r2SCAN on HSE06 geometries run on monoclinic HfO2 (P21/c, no. 14), Nb-Mg pair (Nb_Hf–Mg_Hf), charge 0, spin 1/2, about C1 symmetry, nucleus: O with 3 Hf at 2.05 to 2.19 Å, 2.63 Å from the atom with the most spin (remark: this charge is never the stable one; the sign means little, as η is near 1) finished: nuclear quadrupole coupling constant of ¹⁷O = -1.67 MHz